Computed values

freestanding (110)-oriented rutile TiO₂ (P42/mnm) film 6 cation layers thick, 2×1 cell, bare faces, 1 aluminum in place of titanium and 1 fluorine in place of oxygen per 38 Å² cell, dopants in the second cation layer
functional: one-shot HSE06 on r2SCAN+rVV10 orbitals and geometries
remark: not checked against measurements; one-shot gaps come out too wide in this compound; the k-mesh can miss a band edge
electron affinity of the surface near the dopants: 4.28 eV
electron affinity of the far surface: 4.38 eV
calculated band gap Eg (counting any surface states): 3.88 eV

slab model of the orthorhombic Pca21 Hf₀.₅Zr₀.₅O₂ (001) surface (free-standing, 6 cation layers), [001] polar axis, layer-by-layer Hf/Zr ordering, H₂O adsorption on both faces (1 per face per 26 Å²), faces assigned by as-cut polarity
functional: HSE06 on r2SCAN+rVV10 geometries
remark: not checked against measurements; the film left that phase as it relaxed, and what it became depends on the search; sensitive to the arrangement of H; the k-mesh can miss a band edge
electron affinity of the positive polar surface: 1.81 eV
E_vac − E_CBM at the negative polar face: 2.23 eV

a free-standing (111) film of 5 cation layers cut from polar orthorhombic (Pca21) HfO2, polar axis c, with 3 HCl taken up on each face per 45 Å² cell
functional: r2SCAN+rVV10
remark: not checked against measurements; sensitive to the arrangement of H; the k-mesh can miss a band edge
EA (bulk band edge, positive polar face): 1.92 eV

slab model of the orthorhombic Pca21 ZrO₂ (010) surface (free-standing, 6 cation layers), bulk P along [001], NH₃ surface density of 2 per 27 Å² on each of the two faces
functional: HSE06 on r2SCAN+rVV10 geometries
remark: not checked against measurements; sensitive to the arrangement of H; the k-mesh can miss a band edge
depth of the bulk conduction band minimum below the mean vacuum level of the two faces: -0.29 eV

6-cation-layer unsupported (101) slab of anatase TiO₂ (space group I41/amd), bare 2×1 supercell of 39 Å² with 2 Dy substituting for Ti and 1 O vacancy, dopants in cation layer 2 from the surface
functional: one-shot HSE06 on r2SCAN+rVV10 orbitals and geometries
remark: not checked against measurements; one-shot gaps come out too wide in this compound; the k-mesh can miss a band edge; 4f levels left out
electron affinity of the surface near the dopants: 3.68 eV
electron affinity of the far surface: 4.12 eV
calculated band gap Eg (counting any surface states): 4.27 eV

a free-standing (001) film of 6 cation layers cut from α-PbO2-type (Pbcn) TiO2, indexed on a 4.5 × 5.5 × 4.9 Å cell, 2×1 cell, with 3 H2O taken up on each face per 50 Å² cell
functional: one-shot HSE06 on r2SCAN+rVV10 orbitals and geometries
remark: not checked against measurements; sensitive to the arrangement of H; one-shot gaps come out too wide in this compound; the k-mesh can miss a band edge
depth of the bulk conduction band minimum below the mean vacuum level of the two faces: 2.66 eV

a free-standing (001) film of 10 cation layers cut from rutile (P42/mnm) GeO2, 2×2 cell, with 4 HF taken up on each face per 78 Å² cell
functional: r2SCAN+rVV10
remark: not checked against measurements; sensitive to the arrangement of H; the k-mesh can miss a band edge
depth of the bulk conduction band minimum below the mean vacuum level of the two faces: 5.23 eV

free-standing Al₂O₃(001) (θ parent phase, C2/m, thickness of 4 cation layers), clean slab, indexed to a 11.8 × 2.9 × 5.6 Å bulk cell
functional: HSE06 on r2SCAN+rVV10 geometries
remark: not checked against measurements; it may have no barrier to the lower form; only metastable; the k-mesh can miss a band edge
electron affinity from the bulk band edge for the surface with the higher vacuum level: 4.11 eV
electron affinity from the bulk CBM at the surface with the lower vacuum level: 1.68 eV

a free-standing (111) film of 5 cation layers cut from cubic (fluorite, Fm-3m) CeO2, with 2 × (O added as a peroxide) on each face per 51 Å² cell
functional: one-shot HSE06 on r2SCAN+rVV10 orbitals and geometries
remark: not checked against measurements; one-shot gaps come out too wide in this compound; the k-mesh can miss a band edge
depth of the bulk conduction band minimum below the mean vacuum level of the two faces: 3.57 eV

freestanding (110)-oriented rutile SnO₂ (P42/mnm) film 6 cation layers thick, 2-by-1 cell, both faces clean
functional: one-shot HSE06 on r2SCAN+rVV10 orbitals and geometries
remark: not checked against measurements; the k-mesh can miss a band edge
depth of the bulk conduction band minimum below the mean vacuum level of the two faces: 6.28 eV

a free-standing (110) film of 10 cation layers cut from rock salt (Fm-3m) ZnO, 2×2 cell, with 5 H2O taken up on each face per 51 Å² cell
functional: one-shot HSE06 on r2SCAN+rVV10 orbitals and geometries
remark: not checked against measurements; some molecules are loosely bound and turn easily; sensitive to the arrangement of H; the k-mesh can miss a band edge
depth of the bulk conduction band minimum below the mean vacuum level of the two faces: 3.53 eV